Computed values

Compound	Case	Method	net spin within the atom's Voronoi cell [electrons]
4H-silicon carbide	Ni replacing Si, 4H polytype, charge +1, spin 1/2, on the hexagonal site of Si, about Cs symmetry, nucleus: Si with 4 C at 1.87 to 1.90 Å, 3.13 Å from the atom with the most spin	DD-PBE0 on HSE06 geometries	0.012